formula, space group, functional, remark, density of electronic states g(E) within roughly 0.4 eV on either side of the Fermi level [states/eV per atom], DOS spin polarization near EF [%], maximum atom-resolved spin moment [Bohr magnetons], measured
Fe3Si, I4/mmm, HSE12s, doubtful: it relaxed to a cell whose proportions differ from the given one's by over 8%, 0.297, -36.52, 3.170, "Fe3Si (D0_3 (AlFe3 type), Fm-3m): ordered moment = 2.2 μB (for Fe, 0 K, C site)"